r2SCAN gives hexagonal ScRuSi a formation energy per atom of -0.98 eV/atom.